Calculated properties

ωB97M-V/SMD//B3LYP-D4 with no outer waters predicts that [Ce(H2PO4)(OH)(H2O)6]²⁺(aq) (dodecahedral, singlet, ligand bound by 1 phosphoryl O, protonated at phosphoryl O ×2; ligand, in any protonation state: phosphate) has a Wiberg bond order from Ce to the ligand's phosphoryl O of 0.75, a WBI(Ce–OH) of 1.36, a lowest Wiberg index between cerium and an aqua ligand of 0.28 and a largest Ce–O(water) Wiberg bond index of 0.38.